At the B3LYP-D4/C-PCM level, the second transition state in the aqueous cleavage of the Si-O bond of SiF-O at a corner of the prism Si6O9, on the edge between its two triangles, whose other corners bear H (a cluster model of SiO2) by HF2⁻ (3 further explicit waters, etchant at 1 mol/L, associative path; at this point: Si-F forms and H transfer) shows an interatomic distance r(Si-O) for the bond to the departing group of 1.701 Å, a magnitude of the imaginary frequency ν‡ of 126 cm⁻¹, a Si-F distance (forming bond) of 2.215 Å and a forming bond–leaving group bond angle of 178 degrees.
At the RPBE level, an As dangling bond (backed by one As, one Ga and one In) near the interface of Al2O3 on As-terminated In0.5Ga0.5As(001) (1.4 Å into the In0.5Ga0.5As from interface 2, the lower As-terminated (001) face of In0.5Ga0.5As against Al2O3, total charge 0, reaction: among the atoms of As-H + HCl, a step that breaks As-H, As-H and Ga-As and forms As-As and H-H) (remark: one path at one site in one model; not checked against measurements) shows a reaction energy, ΔE of 0.73 eV.
At the G0W0@ωB97X-D3(BJ)//ωB97X-D3(BJ) level, gaseous ZnMe(StBu) (name: (tert-butanethiolato)(methyl)zinc) (remark: not checked against measurements) shows an E_B of occupied level 8 (numbered from the HOMO, degenerate levels grouped) of 14.0 eV, an E_B of occupied level 9 (numbered from the HOMO, degenerate levels grouped) of 15.3 eV, an E_B of occupied level 10 (numbered from the HOMO, degenerate levels grouped) of 15.3 eV, an E_B of occupied level 11 (numbered from the HOMO, degenerate levels grouped) of 15.4 eV, an E_B of occupied level 12 (numbered from the HOMO, degenerate levels grouped) of 16.7 eV and an E_B of occupied level 13 (numbered from the HOMO, degenerate levels grouped) of 16.9 eV.
At the HSE06 on r²SCAN geometries level, a Zn atom (bonded to 4 O at 1.94 to 2.00 Å) in a-In-Zn-O (cation ratio In:Zn = 1:2) (defect-free quenched configuration #4) (remark: such values missed their lab check; a learned potential made the glass) shows a ⁶⁷Zn NQCC (C_Q) of 18.8 MHz.
According to rev-vdW-DF2, the loss of the CH3CH(CH2)CH3 ligand from Al(CH3CH(CH2)CH3)Cl2* to form AlCl2* and CH3CH(CH2)CH3* on the Al-terminated (100) surface of NiAl (remark: this method missed its lab check; the barrier may be far too high, as the top wasn't joined to the reactant; no saddle, as the path falls straight to the products) has a top of the proposed energy profile, referenced to the adsorbed reactant of 0.58 eV and an apparent barrier along the proposed path, referenced to the gas-phase reactant of -2.13 eV.
According to DD-PBE0 on HSE06 geometries, a nearest-neighbor Al_La–V_O pair in hexagonal La2O3 (charge -1, spin 1/2, on the O site with 4 La at a mean 2.39 Å, about Cs symmetry, nucleus: La with 7 O at 2.36 to 2.77 Å, 4.01 Å from the atom with the most spin, mean of 2 alike) has a spin density integrated over the atom's Voronoi cell of 0.003 electrons.
According to BEEF-vdW on rescaled rev-vdW-DF2 geometries, substitutional Hf at the Ru site 4.2 Å below the Al/Ru-terminated RuAl(110) surface (remark: the same calculation in rev-vdW-DF2 missed its lab check on pure metals) has a substitution energy E_sub (Hf on the Ru site, elemental solid reference states) of 0.24 eV.
According to r²SCAN, brittle cleavage along a (111) sheet of V solutes occupying Ir lattice sites in cubic Ir (space group Fm-3m, No. 225) (1 V per 4 primitive in-plane unit cells (planar density 3.91 × 10¹⁴ cm⁻²), electrically neutral cell, fracture plane between layers initially 2.22 Å apart) has a largest magnetic moment on any atom after rigid separation by 0.45 Å of 0.96 μ_B, a largest magnetic moment on any atom after rigid separation by 0.65 Å of 1.07 μ_B, a largest magnetic moment on any atom after rigid separation by 0.9 Å of 1.14 μ_B, a largest magnetic moment on any atom after rigid separation by 1.4 Å of 1.18 μ_B, a largest magnetic moment on any atom after rigid separation by 2.2 Å of 1.17 μ_B and a maximum atomic moment m_max in the large-separation limit of rigid cleavage of 1.13 μ_B.
At the rev-vdW-DF2 level, the band of the skeletal bend at N bonded to two C, Ge and Hf (mixed with the skeletal bend at Ge bonded to three Ge and N; rock of CH3 bonded to C; the highest in wavenumber of 3 such; one mode per cell) at the reacting site after the step Hf(NEtMe)4 → Hf(NEtMe)3* + NEtMe* on adsorbate-free Ge(100) with tilted dimers in a p(2×2) arrangement (cell area 1.3 nm²) (remark: not checked against measurements; the product may have lower forms) shows an IR intensity per cell with the field normal to the surface of 0.0 km/mol.
At the ωB97M-V/SMD//B3LYP-D4 level, the oxidation of the Ge–Si bond in SiGe (modeled as a Ge(SiH3)2(OH)-SiH3 cluster) by H2O2 together with F⁻ in aqueous solution (3 extra waters included explicitly, relative to the preassociated etchant at 1 M, multistep oxidation path) (remark: this method missed its lab check; no saddle was found, so a constrained structure stands in for it) shows a free energy of the second transition state (Ge–Si bond breaking) relative to the isolated reactants at 25 °C of 28.7 kJ mol⁻¹ and a relative Gibbs energy of TS3 at 25 °C (Si-O bond formation and H transfer, separated reactants = 0) of 26.4 kJ mol⁻¹.
At the HSE06 level, interstitial H near the HfO2/InAs(001) interface, the InAs being In-terminated (1.8 Å into the InAs from interface 1, the upper cation-terminated (001) face of InAs against HfO2, bonded to 1 O at charge +1, bonded to 1 In at charge -1) (remark: one site in one model; this method missed its lab check) shows an isotropic In-115 hyperfine coupling constant of the atom with the largest spin density, charge state 0 of 5980.2 MHz.
According to LC-ωPBE-D3(BJ)/SMD//B3LYP-D4, the aqueous cleavage of the Si-N bond of Si(NH2)(OH)2-N(SiH3)2 (a cluster model of silicon nitride) by F⁻ with NH4⁺ (3 further explicit waters, etchant at 1 mol/L, its parts already together, an alternative to the lowest path found, associative path) (remark: this method missed its lab check; ωB97M-V's Si-N barriers are far below those from measured etch rates) has an overall free-energy barrier ΔG‡ (25 °C, largest climb from the reactants or any earlier minimum) of 60.2 kJ mol⁻¹.
According to transition-state theory with Eckart tunneling on PBE0-D3(BJ)//ωB97X-D3(BJ), the gas-phase protolysis In(CH3)3 + PH3 → In(CH3)2(PH2) + CH4 (remark: the same calculation in ωB97M-V missed its lab check on rates) has a log₁₀ of the second-order rate constant (cm³ molecule⁻¹ s⁻¹) in the infinite-pressure limit at 100 °C of -26.5, a log₁₀ of the second-order rate constant (cm³ molecule⁻¹ s⁻¹) in the infinite-pressure limit at 200 °C of -23.9, a log₁₀ of the second-order rate constant (cm³ molecule⁻¹ s⁻¹) in the infinite-pressure limit at 300 °C of -22.1 and a log₁₀ of the second-order rate constant (cm³ molecule⁻¹ s⁻¹) in the infinite-pressure limit at 400 °C of -20.8.
According to rev-vdW-DF2, the reaction Rh(C2H4)2(acac)* → Rh(CH3C(O)CHC(CH2)O)(C2H4)2* + H* on Rh(211) precovered with 11.2 B per nm² (1.78 nm² cell, acac: acetylacetonate) (remark: this method missed its lab check on clean surfaces' barriers; it binds differently on the clean surface) has a difference in gas-referenced transition-state energy between the covered and clean surfaces (covered − clean) of 0.35 eV.
At the r²SCAN level, calcium- and germanium-codoped wurtzite AlN, with 4.17% and 4.17% of cation sites occupied, respectively (σ = 0, Al44Ca2Ge2N48 SQS (one configuration), homogeneous P reversal, wurtzite → h-BN-like → inverted wurtzite) (remark: not checked against measurements) shows a ferroelectric switching energy barrier of 255.7 meV per formula unit, an energy of the switched state referenced to the as-built state, dopants staying on the same sites of 2.9 meV per formula unit and a ½ΔP on switching, c-axis component of 132.7 μC cm⁻².
At the PBEsol level, the band of the Si-Cl stretch of Cl bonded to Si (mixed with the symmetric Mo-Si stretch of Si bonded to Cl and three Mo; one mode per cell) at the reacting site after the step SiH2Cl2 → SiH2Cl* + Cl* on clean Mo(110) (cell area 1.1 nm²) (remark: not checked against measurements; the product may have lower forms) shows an IR intensity per cell with the field normal to the surface of 75 km/mol.